DFT results

formula	system	theory	remark	energy change on adsorption of the intact molecule (negative if bound) [eV]
bare W(110) surface	trichloro(cyclopentadienyl)hafnium adsorbed on a full inhibitor layer of aniline (bound by aniline → C6H6N* + ½ H2; 2.7 per nm²), less one molecule per cell,, 1.48 nm² periodic slab model	optB88-vdW//r2SCAN+rVV10	not checked against measurements	-1.52
TiN(111), with a full layer of O in the places of the next N, and H on one O in three, carrying the product of O-H* + WF6 → O-WF5* + HF	H2 adsorbed, 0.93 nm² cell	r2SCAN+rVV10	not checked against measurements	-0.10